TiW2In (P4/nmm, No. 129); r²SCAN; atomic volume: 18.0 Å^3/atom
Fe10GaB3 (Fm-3m, No. 225); r²SCAN; atomic volume: 10.8 Å^3/atom
GdY2Sc3O6(O2)3 (P1, No. 1); r²SCAN; atomic volume: 11.8 Å^3/atom
Hf2ZrGe3Sb2Te (P4/nmm, No. 129); r2SCAN+rVV10; atomic volume: 20.9 Å^3/atom
Sc17Mo3TcO35F (P1); r²SCAN; atomic volume: 11.3 Å^3/atom
TiRe4N3 (P-6m2); r²SCAN; atomic volume: 10.9 Å^3/atom
CsSc6In7Te14 (R-3); r2SCAN+rVV10; atomic volume: 30.9 Å^3/atom
CsY12Bi9Te6 (P-31m, No. 162); r2SCAN+rVV10; atomic volume: 36.8 Å^3/atom